DFT results

Compound  Symmetry  Theory  Remark  Result
SrCdTi2N4  P4mm, #99  PBEsol  doubtful: the gap is so narrow that the bands may be inverted  hole eff. mass (directional harmonic avg.) 0.400 mₑ
Ni7Pt2  P-62m, #189  HSE06  doubtful: the cell isn't fully relaxed  atomic volume 13 Å3/atom
LaRuMnSi2  I-4m2  PBEsol+DMFT  -  maximum long-time d-shell magnetic moment in the paramagnetic phase 2.482 μ_B; maximum equal-time d-shell moment 2.918 μ_B
Ni2In-type Cu2In  -  MS-B86bl  -  electronic DOS in a window of about ±0.2 eV centered on the Fermi energy 0.169 states/eV per atom
Co2AuSn4  R-3m, #166  PET-OMat-S (machine-learned potential)  -  second-order elastic constant C44 43.32 GPa; Poisson's ratio (Hill) 0.322; longitudinal sound velocity vl (polycrystalline) 3.906 km/s; isotropic aggregate VS 2.001 km/s; θD from elastic constants 246.2 K
Cu4CoSn2S7  C2, #5  optB86b-vdW  not the ground state  maximum local spin moment 2.111 μ_B
Na2Li2TiS2O2  C2/m  MACE-MPA-0 (machine-learned potential)  -  E_form -1.7 eV/atom
K4AuH3  Fmmm, #69  PBEsol  -  theoretical band-gap energy 2.1 eV